{"formula": "MgZn₄S₅ (100)", "sg": "#82", "case": "12.8 Å slab", "xc": "MACE-MPA-0 (machine-learned potential)", "surface energy γ [J m-2]": 0.83}
{"formula": "Sc₂VN₃ (101̄0)", "sg": "#164", "case": "13.3 Å slab", "xc": "PET-MAD-S 1.6 (machine-learned potential)", "surface energy γ [J m-2]": 2.68}
{"formula": "Mg2HgZn2Te5", "sg": "R3m", "case": "(11-20) surface, 4.5 Å film", "xc": "GGA-PBE", "surface energy γ [J m-2]": 0.18}
{"formula": "Ag2Se", "sg": "P212121", "case": "(100) surface, 9.0 Å film", "xc": "MACE-MPA-0+D3(BJ) (machine-learned potential)", "surface energy γ [J m-2]": 0.63}
{"formula": "CuAl₃ (111)", "sg": "#221", "case": "6.7 Å slab", "xc": "r2SCAN meta-GGA", "surface energy γ [J m-2]": 0.81}
{"formula": "Fe₃Co₂Ni (112̄0)", "sg": "#164", "case": "8.0 Å slab", "xc": "r2SCAN+rVV10", "remark": "doubtful: it includes the strain energy of another functional's geometry", "surface energy γ [J m-2]": 2.56}
{"formula": "Sc2OSSe", "sg": "P63mc", "case": "(11-20) surface, 5.3 Å film", "xc": "SevenNet-0 (machine-learned potential)", "surface energy γ [J m-2]": 0.72}
{"formula": "pyrite IrTe₂ (001)", "case": "13.1 Å slab", "xc": "GGA-PBE", "surface energy γ [J m-2]": 0.37}
{"formula": "Al₅PAs₄ (100)", "sg": "#119", "case": "4.0 Å slab", "xc": "PET-MAD-S 1.6 (machine-learned potential)", "surface energy γ [J m-2]": 0.69}
{"formula": "beta-Ga₂O₃ (100)", "sg": "#12", "case": "12.1 Å slab", "xc": "revPBE+D3(BJ)", "surface energy γ [J m-2]": 0.94}
{"formula": "TiNiSi₄ (112̄0)", "sg": "#166", "case": "7.3 Å slab", "xc": "RPBE", "remark": "doubtful: it includes the strain energy of another functional's geometry", "surface energy γ [J m-2]": 1.34}
{"formula": "ferrite (Fe)", "case": "(001)-oriented surface, 15.6 Å slab", "xc": "GGA-PBE", "surface energy γ [J m-2]": 2.54, "measured": "Fe (bcc, Im-3m): mean surface energy = 2.1 J/m²"}
{"formula": "CoNi₂Si₆ (101̄0)", "sg": "#164", "case": "6.5 Å slab", "xc": "GGA-PBEsol", "surface energy γ [J m-2]": 1.86}
{"formula": "KGdOSe (112̄0)", "sg": "#160", "case": "5.8 Å slab", "xc": "SevenNet-l3i5 (machine-learned potential)", "surface energy γ [J m-2]": 0.42}
{"formula": "ScInAl2N4", "sg": "P3m1", "case": "(11-20) surface, 8.3 Å film", "xc": "PET-OMat-S+D3(BJ) (machine-learned potential)", "surface energy γ [J m-2]": 1.76}
{"formula": "K₂ClI (112̄0)", "sg": "#166", "case": "9.1 Å slab", "xc": "DFT-LDA", "surface energy γ [J m-2]": 0.28}
{"formula": "MgCd3S2Se2", "sg": "Cm", "case": "(010) surface, 6.3 Å film", "xc": "PET-OMat-S (machine-learned potential)", "surface energy γ [J m-2]": 0.36}
{"formula": "WGeSi (100)", "sg": "#65", "case": "7.0 Å slab", "xc": "r2SCAN meta-GGA", "remark": "doubtful: it includes the strain energy of another functional's geometry", "surface energy γ [J m-2]": 2.06}
{"formula": "Ta₃Ge₅Si (001)", "sg": "#5", "case": "13.4 Å slab", "xc": "r2SCAN meta-GGA", "remark": "doubtful: it includes the strain energy of another functional's geometry", "surface energy γ [J m-2]": 1.82}
{"formula": "TlSe (101̄0)", "sg": "#194", "case": "4.5 Å slab", "xc": "MACE-MPA-0 (machine-learned potential)", "surface energy γ [J m-2]": 0.10}
{"formula": "CdZn₂S₂Se (100)", "sg": "#44", "case": "6.0 Å slab", "xc": "GGA-PBE", "surface energy γ [J m-2]": 0.37}
{"formula": "KO₃Br (112̄0)", "sg": "#160", "case": "14.8 Å slab", "xc": "GGA-PBEsol", "surface energy γ [J m-2]": 0.16}
{"formula": "Mg2ZnO3", "sg": "P-3m1", "case": "(11-20) surface, 9.0 Å film", "xc": "PBE+U", "remark": "doubtful: it includes the strain energy of another functional's geometry", "surface energy γ [J m-2]": 1.94}
{"formula": "WC-type NbN (112̄0)", "case": "10.3 Å slab", "xc": "r2SCAN+SOC", "remark": "doubtful: it includes the strain energy of another functional's geometry", "surface energy γ [J m-2]": 3.19}
{"formula": "TiSiC2", "sg": "R3m", "case": "(11-20) surface, 6.4 Å film", "xc": "MACE-MPA-0 (machine-learned potential)", "surface energy γ [J m-2]": 1.90}
{"formula": "trirutile-type MgTa₂O₆ (001)", "case": "4.6 Å slab", "xc": "GGA-PBEsol", "surface energy γ [J m-2]": 2.84}
{"formula": "TaW₃Si₈ (010)", "sg": "#65", "case": "11.8 Å slab", "xc": "GGA-PBE", "remark": "doubtful: it includes the strain energy of another functional's geometry", "surface energy γ [J m-2]": 2.33}
{"formula": "rhombohedral In₂O₃ (0001)", "case": "9.8 Å slab", "xc": "PBE+D3", "remark": "doubtful: it includes the strain energy of another functional's geometry", "surface energy γ [J m-2]": 1.34}
{"formula": "AlSb", "sg": "F-43m", "case": "(110) surface, 8.7 Å film", "xc": "GGA-PBEsol", "surface energy γ [J m-2]": 0.63}
{"formula": "HgZnSeTe (112̄0)", "sg": "#160", "case": "8.6 Å slab", "xc": "r2SCAN meta-GGA", "surface energy γ [J m-2]": 0.24}
{"formula": "Li2ZrF6", "sg": "P-31m", "case": "(10-10) surface, 4.3 Å film", "xc": "PET-MAD-S 1.6+D3(BJ) (machine-learned potential)", "surface energy γ [J m-2]": 0.51}
{"formula": "CuAu-type NaBi (101)", "case": "11.3 Å slab", "xc": "r2SCAN+rVV10", "remark": "doubtful: it includes the strain energy of another functional's geometry", "surface energy γ [J m-2]": 0.43}